Calculated properties

Formula & Space group & Case & Functional & Remark & Result \\
\hline
rhombohedral SrSn$_2$As$_2$ & R-3m & (01-12) slab, Sn-terminated, with As beneath & r2SCAN+rVV10 & - & surface energy 0.52 J/m2 \\
rhombohedral Zr$_5$C$_4$ & R-3m & (0001) slab, Zr-terminated, with C beneath & r2SCAN & - & outer atoms move out from slab middle (Zr) -0.01 Å \\
Sr2ScIrO6 & C2/m & (11-1) surface, ending in O over ScIrO2 & r2SCAN & - & work function 4.42 eV \\
ZrNiAl-type LaPdSn & - & (0001) slab, Pd$_2$Sn$_3$-terminated, with La$_3$Pd beneath & r2SCAN & - & work function 4.58 eV \\
hexagonal GaS & - & point defect As$_\text{S}$ & r2SCAN+rVV10 with HSE06 band edges & - & unpaired electrons (charge 0) 1; unpaired electrons (charge -1) 0.00 \\
hexagonal LaRu$_3$B$_2$ & P6/mmm & (10-10) slab, terminated by half a layer of LaRu, with B beneath & r2SCAN & - & work function 2.56 eV \\
monoclinic Cu$_2$Al$_2$TeS$_3$ & C2 & point defect V$_\text{Cu}$, in the growth that favours it most & r2SCAN with HSE06 band edges & - & formation energy with Fermi level at valence band top (charge 0) 1.05 eV; formation energy with Fermi level at valence band top (charge -1) 1.16 eV \\
orthorhombic Mo$_2$O$_4$(P$_2$O$_7$) & Pnma & point defect V$_\text{O}$, site 4c at 0.05 0.25 0.08 & r2SCAN with HSE06 band edges & further charges may be stable & unpaired electrons (charge +2) 0.00; unpaired electrons (charge +1) 1; unpaired electrons (charge 0) 0.00 \\